{"compound": "corundum (Al₂O₃)", "system": "Coᵢ center, charge +2, spin 3/2, about Ci symmetry, nucleus: Al with 6 O at 1.83 to 2.01 Å, 3.69 Å from the atom with the most spin, mean of 2 alike", "method": "r2SCAN on HSE06 geometries", "remark": "the isotropic part lacks core polarization", "isotropic ²⁷Al HFCC [MHz]": 1.30, "²⁷Al anisotropic hyperfine constant b (A∥ = a + 2b) [MHz]": 0.47}
{"compound": "AlN", "system": "Hf_Al-V_N, charge -1, spin 1/2, about C1 symmetry, nucleus: Al with 4 N at 1.87 to 1.90 Å, 5.3 Å from the atom with the most spin", "method": "PBEsol on HSE06 geometries", "remark": "the isotropic part lacks core polarization", "isotropic ²⁷Al HFCC [MHz]": 32.8, "²⁷Al anisotropic hyperfine constant b (A∥ = a + 2b) [MHz]": 1.82}